First-principles data

Q: What does DFT-PBEsol give for PtGaGe [F-43m] (remark: without LO-TO splitting)?
A: The highest optical phonon frequency at Γ is 165 cm-1.

Q: What does DFT (LDA) give for an ordered Cd₀.₈Hg₀.₂O(100) slab [C2/m] (4.8 Å thick layer)?
A: The electron affinity χ is 4.9 eV.

Task: estimate the r2SCAN+rVV10 result for the (001) surface of ZnGeO3 [Pnma] (10.0 Å film).
Answer: electron affinity χ 5.3 eV

Task: estimate the OFR2 result for TiMo11 [C2/m].
Answer: D(E) averaged from about 0.4 eV below to about 0.4 eV above E_F 0.566 states/eV per atom

Task: estimate the DFT-HSE06 result for a FeCoPt₂(100) slab [I4/mmm] (5.7 Å thick layer).
Answer: D(E) averaged from about 0.2 eV below to about 0.2 eV above E_F 0.419 states/eV per atom, spin polarization P close to the Fermi level -33.54 % and maximum atom-resolved spin moment 3.661 μB

Q: What does r2SCAN+D3(BJ) give for a 2D sheet of H₃CdSI₃ [P1] (number of layers: 4)?
A: The calculated direct gap E_g,dir is 1.613 eV.

Q: What does DFT-r2SCAN give for a neutral missing O atom (V_O) (site 7 of 9) in La₅LuO₉ [P3m1] (pure-element reservoirs, 45-atom supercell) (remark: doubtful: it includes the strain energy of another functional's geometry)?
A: The E_form is 6.9 eV.

Task: estimate the SCAN+rVV10 result for a D023 MgAg₃(100) slab [I4/mmm] (10.2 Å thick layer) (remark: doubtful: it includes the strain energy of another functional's geometry).
Answer: surface formation energy 1.2 J m-2

Q: What does DFT-PBEsol give for Ge substituting for Al (next to 2 Al, 8 Cu and 2 Ti) in TiNiCu4Al2 [Pmmm] (under +1% of biaxial strain in the (010) plane ({100} on the underlying tetragonal axes), 25% Ge)?
A: The D(E) averaged from about 0.4 eV below to about 0.4 eV above E_F is 0.574 states/eV per atom.

Task: estimate the HISS result for a film, in (100) orientation, of Rb₂AuCuTe₂ (slab thickness of about 8 Å, indexed in the ordered cell, Rb atoms nearest the surface replaced with Cs) (remark: doubtful).
Answer: spectral absorptance of the suspended film at a wavelength of 589 nm 0.005 %

Q: What does HSE12s give for LaY₂Ga₆ [P-31m]?
A: The D(E) averaged from about 0.4 eV below to about 0.4 eV above E_F is 0.360 states/eV per atom.

Task: estimate the DFT-r2SCAN result for a neutral Mo-on-W antisite (site 3 of 3) in NbW6Mo [P4/mmm] (32-atom cell, from the pure elements).
Answer: E_form 0.0 eV

Task: estimate the rVV10 result for a 2D sheet of ordered SnTe₀.₂₅S₁.₇₅ [P3m1] (1L nanosheet) (remark: doubtful).
Answer: electron affinity χ 5.7 eV

Task: estimate the HSEsol result for KTlAu2I4 [I222].
Answer: calculated band gap 3.4 eV

Q: What does SCAN give for MgAl2O4 [Cmcm]?
A: The calculated width of the largest electronic gap close to E_F is 6.090 eV and the calculated HOMO-LUMO gap is 6.090 eV.

Q: What does SevenNet-l3i5 (machine-learned potential) give for the (110) surface of Rh2CoAl [Fm-3m] (4.2 Å film)?
A: The surface formation energy is 1.9 J m-2.